DFT results

Formula, Space group, Theory, Result
LuCu4Al8, "I4/mmm, no. 139", r²SCAN, imaginary part of the dielectric constant due to interband transitions at 0.5 eV 81; imaginary part of the dielectric constant due to interband transitions at 0.75 eV 78; imaginary part of the dielectric constant due to interband transitions at 1 eV 59; imaginary part of the dielectric constant due to interband transitions at 1.25 eV 52; imaginary part of the dielectric constant due to interband transitions at 1.5 eV 42; imaginary part of the dielectric constant due to interband transitions at 2 eV 34
Li2MnRuO6, "C2, no. 5", r2SCAN+U, E(VB) − E(VB−1) in the spin channel of the valence-band maximum 0.29 eV